Calculated properties

Q: What does optB88-vdW on rev-vdW-DF2 geometries give for an ordered monolayer of the thiol C18H38S (R-SH → RS* + H*, R = octadecyl, H* on a surface anion) on bare (101) surface of anatase TiO2 (areal density 2.58 nm⁻², 1-molecule supercell) (remark: not checked against measurements; protons moved, so the layer isn't quite the equation's product)?
A: The reaction energy per molecule relative to the uncoated surface and gas-phase molecules (negative = favorable) is -2.98 eV.

Q: What does r2SCAN+rVV10 give for a parallel bilayer of MoS2 in AbA BcB stacking (under a vertical pressure of 1 GPa, sites lettered from the bottom, anions in capitals) (remark: not checked against measurements)?
A: The zone-center VBM energy with the top-side vacuum level set to zero is -5.660 eV, the wavefunction weight on layer 1 from the bottom at the valence band edge Ev is 46 %, the wavefunction weight on layer 2 from the bottom at the valence band edge Ev is 54 %, the conduction band edge at K with respect to the vacuum level above the slab is -4.462 eV, the layer-resolved CBM weight (layer 1, numbered bottom to top) is 100 % and the layer-resolved CBM weight (layer 2, numbered bottom to top) is 0.00 %.

Task: estimate the detailed balance with unit sticking on r2SCAN+rVV10//rev-vdW-DF2 result for CH3CHO adsorbed on Ru(0001) (remark: the same calculation in rev-vdW-DF2 missed its lab check on binding energies).
Answer: log10 k_des(200 °C) in s⁻¹ 3.1, log10 k_des(300 °C) in s⁻¹ 5.6 and log10 k_des(400 °C) in s⁻¹ 7.4

Task: estimate the rev-vdW-DF2 result for adsorbed SiCl + adsorbed H → adsorbed HCl + adsorbed Si over Co(0001) (remark: this method missed its lab check; the path may rise further; only an estimate, as no saddle converged).
Answer: transition-state energy relative to the separately adsorbed reactants 2.96 eV